hydroxylated α-Al$_2$O$_3$(0001) slab carrying 15.3 bridging OH groups per square nanometer of surface, Cl atom (in Cl3Hf; bonded to Hf; accepting an H bond from O; Cl-Hf 2.44 Å) of the adsorbed product of the step O-H* + HfCl4 → O-HfCl3* + HCl, coverage 0.73 × 10¹⁴ cm⁻² | r2SCAN ΔSCF on r2SCAN+rVV10 geometries (remark: its lab check passed, but had no case like this; the product may have lower forms) | Cl 2p3/2 binding energy (referenced to the vacuum level of the adsorbate-free surface, calibrated to one measured line) 202.45 eV
pristine TiN(100), phenol adsorbed, lateral cell area: 1.16 nm² | RPBE//r2SCAN+rVV10 (remark: not checked against measurements) | adsorption energy for molecular (undissociated) adsorption, negative if favourable 0.35 eV